| Crystal | Space group | System | Theory | Surface energy [J m⁻²] |
|---|---|---|---|---|
| PbSn₄Se₅ | I4/mmm | (100) facet, 6.3 Å film | GGA-PBEsol | 0.54 |